Calculated properties

P42/nmc tetragonal HfO$_{2}$ containing 6.25% silicon on the metal sites, clamped to the polar phase's (001) plane at +1% biaxial strain, in its own lowest orientation, one quasi-random Hf30Si2O64 cell | LDA (remark: the same calculation in r2SCAN+rVV10 missed its lab check; the tetragonal cell is distorted, and is tetragonal only on average) | direction-averaged clamped-strain static permittivity 25.6 | static relative permittivity perpendicular to the film plane, strain held fixed, 4-fold axis lying in the plane 28.7 | smallest principal static relative permittivity, strain-clamped 18.7 | intermediate principal static dielectric constant (strain-clamped) 26.7 | maximum principal static dielectric constant, strain-clamped 31.5
ligand-loss step on Al/Co-terminated CoAl(110) (Co(CH$_{3}$N(CH$_{3}$)CH$_{2}$CHN(CH$_{3}$)CH$_{3}$)Cl$_{2}$* → CoCl$_{2}$* + CH$_{3}$N(CH$_{3}$)CH$_{2}$CHN(CH$_{3}$)CH$_{3}$*) | RPBE//rev-vdW-DF2 (remark: this method puts whole depositions too far uphill) | energy of reaction with all species adsorbed separately 0.08 eV
clean (0001) facet of Ru, bis(ethylcyclopentadienyl)ruthenium adsorbed on a full inhibitor layer of butylphosphonic acid (bound by BuPO3H2 → PC4H10O3* + ½ H2; 5.7 per nm²), less one molecule per cell,, 1.57 nm² cell | r2SCAN+rVV10 (remark: not checked against measurements; the reference layer relaxed to a lower form) | energy of molecular adsorption, with negative values meaning bound -0.71 eV
polar Pca2₁ ZrO$_{2}$ containing Cr on 12.5% of cation sites together with compensating O-site vacancies on 3.12% of O sites, stress-free, one quasi-random Zr28Cr4O62 cell, uniform polarization reversal with oxygen crossing the cation planes, through Pbcm | HSE06 on r2SCAN+rVV10 geometries (remark: not checked against measurements; includes an atom's hop to another site) | polarization reversal barrier 165.4 meV per formula unit
a-In$_{2}$O$_{3}$, In atom (with a share of the trapped electrons; neighbours O at 2.10, 2.18, 2.19 and 2.25 Å; nearest metal In at 2.83 Å; 3.87 Å from the defect) at interstitial H (charge -1; as a hydroxyl; nearest metals In at 2.6 Å, In at 2.7 Å, In at 2.8 Å, In at 2.8 Å and In at 3.1 Å) | LAK on r2SCAN geometries (remark: such values missed their lab check, which had only other elements; a learned potential made the glass; it may ionize in a larger cell; metals trap two of the electrons, and in HSE06 such forms are almost never as stable as charge +1; includes a lasting rearrangement of the glass) | ¹¹⁵In nuclear quadrupole coupling constant (C_Q) -209 MHz | η (EFG) 0.72
Ta_2 cluster adsorbed on Al(111), lowest form found, including any reaction with the surface | r2SCAN+rVV10 (remark: this method missed its lab check; includes a reaction with the surface) | energy gain per atom on clustering of isolated adatoms (positive if clustering is favorable) 1.31 eV | energy cost of splitting off one atom as an isolated adatom 2.63 eV | E$_{f}$/atom, referenced to the bulk metal 2.69 eV | E$_{b}$/n relative to isolated gas-phase atoms (positive = bound) 5.61 eV
Sc(acac)3 adsorbed on Al/Sc-terminated Al3Sc(111) precovered with 1.5 acac per nm², 2.03 nm² cell, acac: acetylacetonate | r2SCAN+rVV10//rev-vdW-DF2 (remark: the same calculation in rev-vdW-DF2 missed its lab check on clean surfaces) | binding energy to the surface (negative if bound) -2.50 eV | ΔE$_{ads}$ relative to the clean surface (positive = weaker adsorption) 0.60 eV
decomposition of surface-bound CH$_{3}$C(N)CH$_{2}$O to surface-bound CH$_{3}$C(CH$_{2}$)N and oxygen adatom on Cu(111) | r2SCAN+rVV10//rev-vdW-DF2 (remark: the same calculation in rev-vdW-DF2 missed its lab check) | barrier height from the adsorbed reactant to the transition state 1.21 eV
cubic TiN (space group #225), free-standing 0.37 nm thick (111) film, 3 atomic layers, both faces Ti-terminated | RPBE on rescaled r2SCAN geometries | N(E$_{F}$) 1.29 states/(eV atom)
gaseous AlMe(NH3), name: ammine(methyl)aluminium | ωB97X-D3(BJ) | charge on the Al atom from Hirshfeld population analysis (HPA) 0.05 e | methyl ligand Hirshfeld charge q(Me) -0.29 e | Hirshfeld charge of the ammine ligand 0.24 e
wurtzite Al$_{0.67}$Sc$_{0.33}$N with 4.17% Ca and 4.17% Si on the cation sublattice, stress-free, one quasi-random Al28Sc16Si2Ca2N48 cell | HSE06 on r2SCAN+rVV10 geometries (remark: this method missed its lab check) | calculated band gap (counting any defect levels) 4.15 eV
the gas-phase reaction AuMe3(PF3) → AuMe3 + PF3 | a collision-limit estimate on r2SCAN-D4//PBE0-D3(BJ) (remark: not checked against measurements) | upper-bound log10 k(p→∞) at 200 °C, with k in s⁻¹ 4.9 | upper-bound log10 k(p→∞) at 300 °C, with k in s⁻¹ 7.2 | upper-bound log10 k(p→∞) at 400 °C, with k in s⁻¹ 8.8
amorphous InGaZnO$_{4}$ cooled from the melt at 3 K/ps, In atom (bonded to 5 O; 2.51 Å from the defect) at an O vacancy holding two H (charge 0; as two H on metals; the missing O was bonded to 1 In, 1 Ga and 2 Zn; nearest metals Ga at 1.9 Å, Zn at 2.2 Å, In at 2.4 Å, Zn at 2.5 Å and Ga at 3.5 Å) | r2SCAN (remark: such values missed their lab check, which had only other elements; a learned potential made the glass) | ¹¹⁵In nuclear quadrupole coupling constant (C_Q) -194 MHz | η (EFG) 0.35
gaseous GaMe3(NMe3), name: trimethyl(trimethylamine)gallium | ωB97X-D3(BJ) | vibrational zero-point energy 6.313 eV
MoO(NH$_{2}$)(OH)* dissociation to MoO$_{2}$(NH$_{2}$)* and H* on the Mo/N termination of β-Mo$_{2}$N(001) | RPBE//rev-vdW-DF2 (remark: this method puts whole depositions too far uphill) | energy of reaction with all species adsorbed separately -0.63 eV
Re on Cu(111) in pseudomorphic registry, 3 monolayers | r2SCAN+rVV10 | electronic work function (EWF) 5.27 eV | d$_{min}$(first layer–Cu_sub) 2.69 Å | first-layer Bader charge per atom 0.00 e | absolute value of the Hirshfeld-projected spin moment per atom, top layer 0.00 μB | surface-layer d-band centre with respect to the Fermi level -1.13 eV
pristine NiAl (110) facet, Si atom (bonded to O and 3 C) of intact adsorbed SiMe3(OMe), coverage 1.08 per nm² | r2SCAN ΔSCF on r2SCAN+rVV10 geometries (remark: not checked against measurements; the hole is probably overscreened in this small cell) | core-level Si 2p3/2 binding-energy shift (relative to Si bonded to O and 3 C in gaseous SiMe3(OMe), after adding the adsorbate-free surface's work function) 0.29 eV | final-state (screening) part of the Si 2p3/2 shift (relative to Si bonded to O and 3 C in gaseous SiMe3(OMe), after adding the adsorbate-free surface's work function) -1.54 eV
monoclinic ordered Sc$_{0.125}$Al$_{0.875}$N (space group #8), interstitial chromium, an ordered alloy | DD-RSH-CAM | closest chromium–nitrogen distance, charge state +3 1.90 Å | closest chromium–nitrogen distance, charge state +2 1.99 Å | closest chromium–nitrogen distance, charge state +1 2.05 Å | closest chromium–nitrogen distance, charge state -1 1.97 Å
amorphous HfO2 with 6.7 OH per nm², hexanethiol adsorbed, 1.19 nm² cell, gas at 10 Pa | transition-state theory on ωB97M-V//r2SCAN+rVV10 (remark: not checked against measurements; one patch of a glass that a learned potential made) | log10 of the equilibrium fractional coverage by the intact molecule at 250 °C, ignoring reactions -2.0
amorphous 3:1:1 indium-gallium-zinc oxide, O atom (bonded to 3 In; 3.45 Å from the defect) at an O vacancy (charge 0; the missing O was bonded to 4 In; nearest metals In at 1.9 Å, In at 2.0 Å, In at 2.6 Å, In at 2.6 Å and In at 3.6 Å) | r2SCAN (remark: such values missed their lab check; a learned potential made the glass) | ¹⁷O QCC (C_Q) 4.60 MHz | η (EFG) 0.55
CoI(CO)(g) dissociating to CoI(g) and CO(g) | r2SCAN-D4//ωB97X-D3(BJ) (remark: not checked against measurements) | dissociation energy at 0 K 2.27 eV
random bcc W$_{0.917}$Si$_{0.083}$ at a shear displacement of b/2 on the (110) plane (b = 1/2[1$\bar{1}$1]), without segregation | r2SCAN (remark: not checked against measurements) | generalised stacking-fault energy (GSFE) 1606 mJ/m²
clean (0001) facet of Co, H2O adsorbed on a full inhibitor layer of bis(dimethylamino)dimethylsilane (bound by SiMe2(NMe2)2 → SiC6H17N2* + ½ H2; 0.7 per nm²), 1.47 nm² cell | r2SCAN+rVV10 | closest approach of the molecule's O to any surface Co atom 2.25 Å | Q$_{Bader}$(adsorbate) -0.01 e
amorphous Si$_{3}$N$_{4}$ with 4.3 NH$_{2}$ and 4.3 NH per 100 Å² of surface, reaction [C11H19O2]* + HfCp(NMe2)3 → NMe2* + [C11H19O2]Hf(C5H5)(NMe2)2 (HfCp(NMe2)3 = (cyclopentadienyl)tris(dimethylamido)hafnium) at a full inhibitor layer of 2,2,6,6-tetramethyl-3,5-heptanedione (enol) (bound by Hthd + NH2* → C11H19O2* + NH3; 1.7 per nm²), less one molecule per cell,, 1.16 nm² cell | rev-vdW-DF2//r2SCAN+rVV10 (remark: not checked against measurements; from a constrained structure, not a true saddle; its edge-sharing tetrahedra may be unusually reactive; one patch of a glass that a learned potential made; the reference layer relaxed to a lower form; the slab has a lower form) | apparent barrier (transition state vs. separated reactants) 4.48 eV | activation barrier from the adsorbed state 5.31 eV